{"formula": "NiAs-type ScTe", "case": "W atom occupying a Sc lattice site, 25% W", "xc": "rev-vdW-DF2", "electronic density of states near the Fermi level (within about 0.4 eV) [states/eV per atom]": 0.793}
{"formula": "cubic Ti4As3", "sg": "I-43d", "xc": "hybrid DFT (HSE06)", "electronic density of states near the Fermi level (within about 0.4 eV) [states/eV per atom]": 0.607}
{"formula": "hexagonal CoNiAs", "sg": "P-62m", "case": "neutral H in an interstitial position, 27-atom cell", "xc": "DFT-PBEsol", "electronic density of states near the Fermi level (within about 0.4 eV) [states/eV per atom]": 0.687}
{"formula": "monoclinic Nb2Pt3", "sg": "C2/m", "xc": "r2SCAN+rVV10", "electronic density of states near the Fermi level (within about 0.4 eV) [states/eV per atom]": 0.594}
{"formula": "Sc2RuNi", "sg": "Fm-3m", "case": "neutral Ni-on-Ru antisite, 32-atom cell", "xc": "DFT (r2SCAN)", "electronic density of states near the Fermi level (within about 0.4 eV) [states/eV per atom]": 0.479}
{"formula": "MgAu5Ag2", "sg": "C2/m", "xc": "r2SCAN+SOC", "electronic density of states near the Fermi level (within about 0.4 eV) [states/eV per atom]": 0.277}
{"formula": "hexagonal BaZnGa", "sg": "P-6m2", "case": "Li atom occupying a Ga lattice site, 1 in 8", "xc": "DFT-PBEsol", "electronic density of states near the Fermi level (within about 0.4 eV) [states/eV per atom]": 0.853}
{"formula": "orthorhombic Ir21AlCd2", "sg": "Immm", "xc": "BEEF-vdW", "electronic density of states near the Fermi level (within about 0.4 eV) [states/eV per atom]": 0.890}
{"formula": "delta-AuSn", "sg": "P63/mmc", "case": "Zr atom occupying a Sn lattice site, 1 in 16", "xc": "hybrid DFT (HSE06)", "electronic density of states near the Fermi level (within about 0.4 eV) [states/eV per atom]": 0.349}
{"formula": "rhombohedral Mg2Sc3MnS8", "sg": "R-3m", "case": "neutral Cu in an interstitial position, 28-atom cell", "xc": "DFT (r2SCAN)", "electronic density of states near the Fermi level (within about 0.4 eV) [states/eV per atom]": 0.094, "electron spin polarization in an energy window around E_F [%]": 99.68, "total magnetization of the cell [Bohr magnetons]": 9, "maximum atom-resolved spin moment [Bohr magnetons]": 4.151}
{"formula": "monoclinic Ta2W3C5", "sg": "Cm", "xc": "DFT (r2SCAN)", "electronic density of states near the Fermi level (within about 0.4 eV) [states/eV per atom]": 0.482}
{"formula": "rhombohedral V2Ta3Nb2C7", "sg": "R3m", "case": "O atom occupying a C lattice site (site 3 of 7), 14.3% O", "xc": "DFT (LDA)", "electronic density of states near the Fermi level (within about 0.4 eV) [states/eV per atom]": 0.486}